Computed values

Formula	Symmetry	System	Method	Lowest optical phonon at the zone centre (negative if imaginary) [cm⁻¹]
hexagonal perovskite RbNiCl3	-	-	r2SCAN meta-GGA	42.71
tetragonal MgHg3SeTe3	P4/mmm	-	MACE-MPA-0 (machine-learned potential)	-101.4
HfSnS4	Cm	-	MACE-MPA-0 (machine-learned potential)	17.85
ZrNbSiN	R3m	-	DFT-LDA	150.2
rhombohedral MgSnO3	R3c	uniaxial [0001] strain of -3%, laterally clamped	DFT (PBEsol)	194.0
orthorhombic InAlPSb	Pmm2	fixed GaAlPSb cell	PET-OMat-S (machine-learned potential)	47.00
HgZnTe2	P3m1	+1.5% uniaxial strain along [0001]	DFT (PBE)	18.87
SnZnO2	P4mm	-	MACE-MPA-0+D3(BJ) (machine-learned potential)	138.9
trigonal ScCu2InO4	P-3m1	-	r2SCAN meta-GGA	43.79
orthorhombic ordered AlP0.25As0.75	Amm2	-	DFT (PBEsol)	70.60
rhombohedral ordered Cd3P0.5As1.5	R-3m	-	PET-OMAD-S (machine-learned potential)	-56.53
InAlAsSb	R3m	-	SevenNet-0 (machine-learned potential)	57.09